{"compound": "reaction MoO2(acac)2* → MoO2(acac)* + acac* on Mo(110) precovered with 3.4 C2H5 per nm²", "system": "1.75 nm² cell, acac: acetylacetonate", "method": "r²SCAN+rVV10//rev-vdW-DF2", "remark": "the same calculation in rev-vdW-DF2 missed its lab check on clean surfaces' barriers; the barrier may be far too high, as the path may not begin at the reactant's lowest pose; the barrier may be far too high, as the top wasn't joined to the reactant; no saddle, as the path falls straight to the products", "forward barrier on the proposed reaction coordinate, measured from the adsorbed reactant [eV]": 0.69, "energy of the highest point on the proposed path relative to the gas-phase reactant [eV]": -5.04}
{"compound": "HfO2:(Y,Nb) in the polar Pca2₁ phase, on 6.25% and 6.25% of cation sites respectively", "system": "(001) thin film, in-plane biaxial strain -2%, one Hf28Y2Nb2O64 quasirandom supercell, homogeneous ferroelectric switching along the polar/spacer layer-exchange path", "method": "r²SCAN", "remark": "not checked against measurements", "ferroelectric switching barrier [meV per formula unit]": 72.8, "energy offset of the reversed-polarization state from the starting state, without dopant migration [meV per formula unit]": -1.4, "c-axis spontaneous polarization, half the polarization change on switching [μC/cm²]": 58.4}
{"compound": "a Ga dangling bond (backed by three N) near the interface of Al2SiO5 on GaN(0001)", "system": "0.9 Å into the GaN from interface 1, the Ga face, (0001), of GaN against Al2SiO5, total charge 0, reaction: Ga-H + H′2 → Ga-H′ + HH′", "method": "HISS + transition-state theory with a kT/h prefactor", "remark": "one path at one site in one model; not checked against measurements", "base-10 logarithm of the zero-point-corrected forward rate in s⁻¹ at 125 °C": 0.2, "base-10 logarithm of the zero-point-corrected forward rate in s⁻¹ at 400 °C": 5.6, "log10 k_−1 (k_−1 in s⁻¹, reverse step, ZPE-corrected) at 125 °C": 3.6, "log10 k_−1 (k_−1 in s⁻¹, reverse step, ZPE-corrected) at 400 °C": 7.6}
{"compound": "amorphous ternary oxide containing indium and gallium in a mole ratio of 1 to 1", "system": "In atom (with a share of the trapped electrons; neighbours O at 2.11, 2.20, 2.24 and 2.33 Å; nearest metal In at 2.66 Å; 3.5 Å from the defect) at interstitial H (charge -1; as a hydroxyl; nearest metals Ga at 2.3 Å, Ga at 2.6 Å, In at 2.6 Å, Ga at 2.6 Å and In at 2.7 Å)", "method": "LAK on r²SCAN geometries", "remark": "such values missed their lab check, which had only other elements; a learned potential made the glass; metals trap two of the electrons, and in HSE06 such forms are almost never as stable as charge +1; includes a lasting rearrangement of the glass", "C_Q (e²qQ/h) of ¹¹⁵In [MHz]": -285, "EFG tensor asymmetry": 0.61}
{"compound": "diamond cubic Si", "space_group": "Fd-3m", "system": "Au on Si's site next to interstitial Li, charge -1, spin 1/2, about C1 symmetry, nucleus: Au with 4 Si at 2.35 to 2.44 Å and 1 Li at 2.44 Å, part of the defect, 2.44 Å from the atom with the most spin", "method": "r²SCAN on HSE06 geometries", "remark": "transition-metal guests' couplings missed their lab check; the orbital term is left out, and may be large", "isotropic part of the ¹⁹⁷Au hyperfine tensor [MHz]": -19.9, "¹⁹⁷Au anisotropic hyperfine coupling b (A∥ = a + 2b) [MHz]": 17.2}
{"compound": "HI on the Ru(0001) surface at a 2,3-dimethyl-1,3-butadiene precoverage of 1.3 molecules nm⁻²", "system": "1.59 nm² cell, dmbd: 2,3-dimethylbutadiene", "method": "rev-vdW-DF2", "remark": "this method missed its lab check on clean surfaces; an adsorbed state may be short-lived; the clean surface's cell may differ in width", "ΔE_ads relative to the clean surface (positive = weaker adsorption) [eV]": 0.05}
{"compound": "BiSbTe3", "space_group": "P2/m, No. 10", "system": "W interstitial, ordered alloy, at the chemical-potential limit that minimizes the defect formation energy, μ_W = 0 eV referenced to the element", "method": "r²SCAN+rVV10 with HSE06 band edges", "remark": "an unsure finite-size correction; a lower state may be missing; the defect may not keep this charge in a larger cell; not checked against measurements", "charge-state +5 formation energy (EF at the VB maximum) [eV]": 2.48}
{"compound": "amorphous ternary oxide containing indium and zinc in a mole ratio of 1 to 2", "system": "In atom (bonded to 5 O at 2.07 to 2.25 Å), quenched, defect-free, sample ID 6", "method": "LAK on r²SCAN geometries", "remark": "such values missed their lab check, which had only other elements; a learned potential made the glass", "C_Q (e²qQ/h) of ¹¹⁵In [MHz]": -236}
{"compound": "amorphous-phase Y2O3", "system": "one Ar atom, at one cell's bottleneck, in a ring of 5 Y and 5 O atoms, centred 1.91 Å from the nearest atom of the undisturbed glass, closest contact Ar to O 2.38 Å", "method": "r²SCAN+rVV10", "remark": "a learned potential made the glass; bonds of the glass change", "length of the activated jump [Å]": 4.1, "largest net atomic displacement in the glass network on barrier crossing [Å]": 1.2, "activation energy for that single hop out of the shallower well (coarser computational settings) [eV]": 0.92, "barrier height of that single hop above the lower of its two minima, at coarser numerical settings [eV]": 1.93}
{"compound": "cuprite (Cu2O)", "system": "Cu-site Pb, using elemental reference phases for the atomic chemical potentials", "method": "rev-vdW-DF2 with HSE06 band edges", "remark": "not converged with the cell's size; not checked against measurements", "defect formation enthalpy with the Fermi energy at midgap [eV]": 0.62, "equilibrium charge state for a mid-gap Fermi level [e]": 1}
{"compound": "ZrO2", "space_group": "P4_2/nmc, No. 137", "system": "tetragonal structure, uniaxial tension along [110], other stresses relaxed", "method": "r²SCAN", "small-strain Young's modulus [GPa]": 430}
{"compound": "reaction Ni(CH2CHCH2)(Cp)* + H* → Ni(CH2CHCH2)* + CpH* on Al-terminated Ni2Al3(10-11)", "method": "harmonic transition-state theory on RPBE//rev-vdW-DF2", "remark": "the path may rise further; only an estimate, as no saddle converged", "log10(kf/s⁻¹) at 200 °C, per site at unit coverages": 3.9, "log10(kf/s⁻¹) at 300 °C, per site at unit coverages": 5.3, "log10(kf/s⁻¹) at 400 °C, per site at unit coverages": 6.2, "log10 of the reverse rate coefficient in s⁻¹ per surface site at 300 °C, for unit coverages of the reacting species": -12.6}
{"compound": "bare (111)-oriented iridium surface", "system": "ordered monolayer of the phosphonic acid C2H7O3P (R-PO(OH)2 → RPO3H* + ½ H2, R = ethyl), grafting density 5.24 molecules/nm², 1 per simulation cell", "method": "BEEF-vdW on rev-vdW-DF2 geometries", "remark": "not checked against measurements", "substrate work function before coating [eV]": 5.72}
{"compound": "amorphous In-Ga oxide (In:Ga = 1:5)", "system": "Ga atom (bonded to 4 O at 1.80 to 1.93 Å), defect-free, quenched sample 8", "method": "r²SCAN with semicore states", "remark": "such values missed their lab check; a learned potential made the glass", "⁷¹Ga quadrupolar coupling constant C_Q [MHz]": -29.0}
{"compound": "gaseous trichlorosilane (SiHCl3)", "system": "Si atom (bonded to H and 3 Cl), isolated molecule", "method": "CCSD(T) with a fixed core hole on r²SCAN+rVV10 geometries", "Si 2p3/2 CLS relative to Si coordinated to 4 H in an isolated SiH4 molecule [eV]": 2.36}
{"compound": "cubic CdTe", "system": "Cd-site Na next to the Cd vacancy, charge-state-specific ground-state geometry", "method": "HSE", "remark": "the pair may not be bound; an unsure charge correction; not checked against measurements", "relaxation volume for q = -3, EF at the VBM [Å^3]": -18.1, "defect relaxation volume in charge state -3 at EF = E_CBM [Å^3]": -59.4}